Computed values

- α-PbO2-type TiO2 with 1 In for Ti and 1 Cl for O in 8 formula units, lowest arrangement found, stress-free, space group P1: r2SCAN+rVV10 (remark: not checked against measurements; the α-PbO2-type cell's phonons weren't tested) smallest lattice constant 4.685 Å, length of the intermediate cell axis 4.994 Å, length of the longest unit-cell vector 5.670 Å, V per formula unit 33.09 Å^3, maximum atomic displacement from ideal positions 0.43 Å
- LaAlO3 crystallizing in the ilmenite structure type, stress-free, space group R-3: r2SCAN+rVV10 (remark: not checked against measurements; the ilmenite-type cell is probably only metastable; the ilmenite-type cell's phonons weren't tested) smallest lattice constant 5.286 Å, length of the intermediate cell axis 5.286 Å, length of the longest unit-cell vector 15.291 Å, V per formula unit 61.68 Å^3, maximum atomic displacement from ideal positions 0.23 Å
- α-PbO2-type TiO2 with 2 Sr for Ti and 2 O vacancies in 8 formula units, lowest arrangement found, stress-free, space group P1: r2SCAN+rVV10 (remark: not checked against measurements; the α-PbO2-type cell is probably only metastable; the α-PbO2-type cell is partly reconstructed; the α-PbO2-type cell's phonons weren't tested) smallest lattice constant 4.677 Å, length of the intermediate cell axis 5.171 Å, length of the longest unit-cell vector 5.859 Å, V per formula unit 35.23 Å^3, maximum atomic displacement from ideal positions 1.05 Å
- anatase TiO2 supercell of 16 formula units with 1 Al and 1 Ta substituting for Ti, lowest arrangement found, stress-free, space group Pmm2: r2SCAN+rVV10 (remark: not checked against measurements) smallest lattice constant 3.773 Å, length of the intermediate cell axis 3.775 Å, length of the longest unit-cell vector 9.537 Å, V per formula unit 33.97 Å^3, maximum atomic displacement from ideal positions 0.09 Å
- (Mg, Ta) co-doped TiO2 in the α-PbO2 structure (1 Mg and 2 Ta on Ti sites per 16 f.u.), lowest arrangement found, stress-free, space group C2: r2SCAN+rVV10 (remark: not checked against measurements; the α-PbO2-type cell's phonons weren't tested) smallest lattice constant 4.563 Å, length of the intermediate cell axis 4.920 Å, length of the longest unit-cell vector 5.529 Å, V per formula unit 31.03 Å^3, maximum atomic displacement from ideal positions 0.13 Å
- anatase cell of 8 TiO2 units in which lanthanum replaces 1 of the titanium atoms and fluorine replaces 1 of the oxygen atoms, lowest arrangement found, stress-free, space group Cm: r2SCAN+rVV10 (remark: not checked against measurements) smallest lattice constant 3.770 Å, length of the intermediate cell axis 3.776 Å, length of the longest unit-cell vector 10.361 Å, V per formula unit 36.87 Å^3, maximum atomic displacement from ideal positions 0.85 Å
- anatase-phase TiO2 doped with 3 Ti-site and 1 interstitial Sc per 16-formula-unit cell, lowest arrangement found, stress-free, space group P1: r2SCAN+rVV10 (remark: not checked against measurements) smallest lattice constant 3.836 Å, length of the intermediate cell axis 3.909 Å, length of the longest unit-cell vector 9.550 Å, V per formula unit 35.80 Å^3, maximum atomic displacement from ideal positions 0.48 Å
- brookite TiO2 with 1 Ca for Ti and 1 O vacancy in 8 formula units, lowest arrangement found, stress-free, space group P1: r2SCAN+rVV10 (remark: not checked against measurements; the brookite cell is partly reconstructed; the brookite cell's phonons weren't tested) smallest lattice constant 5.346 Å, length of the intermediate cell axis 5.535 Å, length of the longest unit-cell vector 9.561 Å, V per formula unit 35.22 Å^3, maximum atomic displacement from ideal positions 1.18 Å
- defect-pyrochlore-structured SrZrO3, stress-free, space group I4122: r2SCAN+rVV10 (remark: not checked against measurements; the defect-pyrochlore cell's phonons weren't tested) smallest lattice constant 10.344 Å, length of the intermediate cell axis 10.344 Å, length of the longest unit-cell vector 10.849 Å, V per formula unit 72.56 Å^3, maximum atomic displacement from ideal positions 0.81 Å
- 4H hexagonal CdSnO3, stress-free, space group P31c: r2SCAN+rVV10 (remark: not checked against measurements; the 4H hexagonal cell's phonons weren't tested) smallest lattice constant 5.538 Å, length of the intermediate cell axis 5.538 Å, length of the longest unit-cell vector 9.863 Å, V per formula unit 65.49 Å^3, maximum atomic displacement from ideal positions 1.21 Å
- Ca-doped anatase TiO2 with 2 Ca substituting for Ti and 2 oxygen vacancies per 8 formula units, lowest arrangement found, stress-free, space group P-1: r2SCAN+rVV10 (remark: not checked against measurements; the anatase cell is probably only metastable; the anatase cell is partly reconstructed) smallest lattice constant 3.615 Å, length of the intermediate cell axis 3.978 Å, length of the longest unit-cell vector 10.607 Å, V per formula unit 38.07 Å^3, maximum atomic displacement from ideal positions 1.30 Å
- anatase TiO2 with 2 Ti replaced by Ce in a supercell of 8 formula units, one quasi-random cell, stress-free, space group P-1: r2SCAN+rVV10 (remark: not checked against measurements; the anatase cell is partly reconstructed) smallest lattice constant 3.725 Å, length of the intermediate cell axis 3.845 Å, length of the longest unit-cell vector 10.607 Å, V per formula unit 37.32 Å^3, maximum atomic displacement from ideal positions 1.24 Å
- anatase TiO2 supercell of 12 formula units with 2 Zn and 4 Ta substituting for Ti, lowest arrangement found, stress-free, space group P-1: r2SCAN+rVV10 (remark: not checked against measurements) smallest lattice constant 3.810 Å, length of the intermediate cell axis 3.811 Å, length of the longest unit-cell vector 9.902 Å, V per formula unit 35.95 Å^3, maximum atomic displacement from ideal positions 0.17 Å
- anatase TiO2 with 2 Sn for Ti in 8 formula units, one quasi-random cell, stress-free, space group C2/m: r2SCAN+rVV10 (remark: not checked against measurements) smallest lattice constant 3.806 Å, length of the intermediate cell axis 3.825 Å, length of the longest unit-cell vector 9.826 Å, V per formula unit 35.76 Å^3, maximum atomic displacement from ideal positions 0.13 Å
- RbTaO3 crystallizing in the ilmenite structure type, stress-free, space group R-3: r2SCAN+rVV10 (remark: not checked against measurements; the ilmenite-type cell's phonons weren't tested) smallest lattice constant 5.468 Å, length of the intermediate cell axis 5.468 Å, length of the longest unit-cell vector 18.629 Å, V per formula unit 80.40 Å^3, maximum atomic displacement from ideal positions 0.37 Å
- anatase TiO2 with 3 Ti replaced by Si in a supercell of 8 formula units, one quasi-random cell, stress-free, space group P2: r2SCAN+rVV10 (remark: not checked against measurements) smallest lattice constant 3.668 Å, length of the intermediate cell axis 3.668 Å, length of the longest unit-cell vector 9.101 Å, V per formula unit 30.62 Å^3, maximum atomic displacement from ideal positions 0.18 Å
- anatase TiO2 supercell of 8 formula units with 3 Ga and 3 Ta substituting for Ti, one quasi-random cell, stress-free, space group P1: r2SCAN+rVV10 (remark: not checked against measurements) smallest lattice constant 3.756 Å, length of the intermediate cell axis 3.786 Å, length of the longest unit-cell vector 10.275 Å, V per formula unit 36.52 Å^3, maximum atomic displacement from ideal positions 0.65 Å
- defect-pyrochlore PbHfO3, stress-free, space group Ima2: r2SCAN+rVV10 (remark: not checked against measurements; the defect-pyrochlore cell's phonons weren't tested) smallest lattice constant 10.848 Å, length of the intermediate cell axis 10.848 Å, length of the longest unit-cell vector 11.122 Å, V per formula unit 81.79 Å^3, maximum atomic displacement from ideal positions 2.14 Å
- α-PbO2-type TiO2 with 2 Sc substituted for Ti and 1 O vacancy per 16 formula units, lowest arrangement found, stress-free, space group P1: r2SCAN+rVV10 (remark: not checked against measurements; the α-PbO2-type cell's phonons weren't tested) smallest lattice constant 4.586 Å, length of the intermediate cell axis 4.949 Å, length of the longest unit-cell vector 5.506 Å, V per formula unit 31.24 Å^3, maximum atomic displacement from ideal positions 0.35 Å
- anatase TiO2 with 1 Ga for Ti and 1 interstitial Li in 8 formula units, lowest arrangement found, stress-free, space group P222: r2SCAN+rVV10 (remark: not checked against measurements) smallest lattice constant 3.801 Å, length of the intermediate cell axis 3.801 Å, length of the longest unit-cell vector 9.477 Å, V per formula unit 34.23 Å^3, maximum atomic displacement from ideal positions 0.06 Å
- anatase TiO2 supercell of 8 formula units with 2 La and 1 W substituting for Ti, lowest arrangement found, stress-free, space group P1: r2SCAN+rVV10 (remark: not checked against measurements; the anatase cell is probably only metastable; the anatase cell is partly reconstructed) smallest lattice constant 3.796 Å, length of the intermediate cell axis 3.929 Å, length of the longest unit-cell vector 10.830 Å, V per formula unit 39.65 Å^3, maximum atomic displacement from ideal positions 1.34 Å
- α-PbO2 phase of TiO2 with 2 Sc substituting for Ti and 2 Cl for O per 8-formula-unit cell, lowest arrangement found, stress-free, space group P-1: r2SCAN+rVV10 (remark: not checked against measurements; the α-PbO2-type cell is partly reconstructed; the α-PbO2-type cell's phonons weren't tested) smallest lattice constant 4.915 Å, length of the intermediate cell axis 4.982 Å, length of the longest unit-cell vector 5.876 Å, V per formula unit 35.33 Å^3, maximum atomic displacement from ideal positions 0.73 Å
- anatase cell of 12 TiO2 units in which scandium replaces 2 of the titanium atoms and 1 oxygen atom is missing, lowest arrangement found, stress-free, space group P1: r2SCAN+rVV10 (remark: not checked against measurements) smallest lattice constant 3.767 Å, length of the intermediate cell axis 3.855 Å, length of the longest unit-cell vector 9.811 Å, V per formula unit 35.62 Å^3, maximum atomic displacement from ideal positions 0.71 Å
- anatase TiO2 with 5 Ti replaced by Zr in a supercell of 8 formula units, one quasi-random cell, stress-free, space group P2: r2SCAN+rVV10 (remark: not checked against measurements) smallest lattice constant 3.916 Å, length of the intermediate cell axis 3.916 Å, length of the longest unit-cell vector 10.291 Å, V per formula unit 39.46 Å^3, maximum atomic displacement from ideal positions 0.17 Å